Compound & Symmetry & System & Method & Remark & Mean electron mass [m_e] \\
\hline
Tl3SeO4F & I4/mcm & uniaxial strain ε = +2.4% along [001] & r2SCAN & - & 0.50 \\
In4Ga2Se5S & P3m1 & at 6 GPa & vdW-DF & - & 0.10 \\
nitrogen dioxide & P-1 & under 3 GPa pressure & LDA & - & 1.97 \\
C7H6N2 & P2_1 & under 1.5 GPa pressure & LDA & doubtful & 3.02 \\
strontium zirconate & Cmcm & under 2.5 GPa pressure & PBEsol & - & 0.60 \\
In5AlP5Sb & Pmm2 & under uniaxial strain of +2% in the [100] direction, other dimensions fixed & r2SCAN & - & 0.07 \\
xenon & Fm-3m & - & LDA & - & 0.33 \\
magnesium scandium sulfide & R-3m & +5.4% [11-20]/[1-100] shear strain & HSE06+D3(BJ) & - & 1.49 \\
Rb3TaSeTe3 & R3m & - & TASK & - & 1.27 \\
ScCuHf2N4 & Cmcm & - & r2SCAN & - & 0.48 \\
HfO3 & Cmcm & +1% biaxial strain parallel to (010) & optB88-vdW & - & 1.04 \\
Ruddlesden-Popper strontium orthostannate & I4/mmm & - & HSE06 & - & 0.35 \\